Calculated properties

a-HfO2 with a surface OH coverage of 6.7 per nm², reaction O-H* + HfCl4 → O-HfCl3* + HCl at a full inhibitor layer of octylphosphonic acid (bound by OctPO3H2 + OH* → PC8H17O3* + H* + H2O; 5.0 per nm²), surface cell area 1.19 nm² by ωB97M-V//r2SCAN+rVV10 (remark: not checked against measurements; a surface atom is drawn up, over an unknown barrier; from a constrained structure, not a true saddle; one patch of a glass that a learned potential made; the reference layer relaxed to a lower form) -> transition-state level, with the zero of energy at the separated reactants 4.76 eV, activation energy E_a referenced to the adsorbed state 5.16 eV, inhibitor-induced shift in transition-state energy (inhibited minus uninhibited surface, each at its best site) 6.36 eV